Computed values

Formula; Space group; System; Method; Ionization potential [eV]
Zr2N2O; C2/m; (001) surface, 12.2 Å film; r2SCAN+D3(BJ)-ATM; 5.53
AsF6K; C2/m, monoclinic; (010) slab, 15.4 Å film; PBEsol; 9.60
Sc2Se3; P21/m; (010) surface, 9.5 Å film; LDA; 5.92
Ag2SnTe3; Cmc21; (110) surface, 6.7 Å film; PBEsol; 4.99